Calculations on In+Y co-substituted AlN in the zinc blende structure (cation site fractions: In 16.7%, Y 16.7%) (fully relaxed Al32In8Y8N48 supercell, one special quasi-random structure) with r2SCAN (remark: not checked against measurements) yield an energy relative to the wurtzite phase of 48.5 meV per formula unit.
Calculations on Li+Ta co-substituted AlN in the zinc blende structure (cation site fractions: Li 8.33%, Ta 8.33%) (fully relaxed Al40Li4Ta4N48 supercell, one special quasi-random structure) with HSE06 on r²SCAN+rVV10 geometries (remark: not checked against measurements) yield an energy relative to the wurtzite phase of 17.4 meV per formula unit.
Calculations on (Ga, Y) co-doped layered hexagonal AlN with 16.7% Ga and 16.7% Y on the cation sites, layers held flat (fully relaxed Al32Ga8Y8N48 supercell, one special quasi-random structure) with r2SCAN (remark: not checked against measurements) yield an energy relative to the wurtzite phase of 270.2 meV per formula unit.
Calculations on layered hexagonal ZnO, held flat, with La substituted on 4.17% of cation sites and 2.08% of cation sites left vacant for charge compensation (fully relaxed Zn45La2O48 supercell, one special quasi-random structure) with r2SCAN (remark: not checked against measurements) yield an energy relative to the wurtzite phase of 126.4 meV per formula unit.
With PBEsol, we obtain for rock salt AlN with In on 8.33% of the cation sites and Lu on 8.33% of the cation sites (stress-free, one quasi-random Al40In4Lu4N48 cell) (remark: the same calculation in r2SCAN+rVV10 missed its lab check) an energy relative to the wurtzite phase of 295.8 meV per formula unit.
With HSE06 on r²SCAN+rVV10 geometries, we obtain for cubic rocksalt (B1) GaN with calcium and tin substituting 16.7% and 16.7% of the cations, respectively (fully relaxed Ga32Ca8Sn8N48 supercell, one special quasi-random structure) (remark: the same calculation in r2SCAN+rVV10 missed its lab check) an energy relative to the wurtzite phase of 515.1 meV per formula unit.
Calculations on Li-doped zincblende Zn0.67Mg0.33O (4.17% cation substitution) with charge-compensating vacancies on 2.08% of the O sites (fully relaxed Zn30Mg16Li2O47 supercell, one special quasi-random structure) with LDA (remark: not checked against measurements) yield an energy relative to the wurtzite phase of 29.3 meV per formula unit.
With LDA, we obtain for cubic rocksalt (B1) AlN with magnesium and tin substituting 25% and 25% of the cations, respectively (fully relaxed Al24Mg12Sn12N48 supercell, one special quasi-random structure) (remark: the same calculation in r2SCAN+rVV10 missed its lab check) an energy relative to the wurtzite phase of 172.6 meV per formula unit.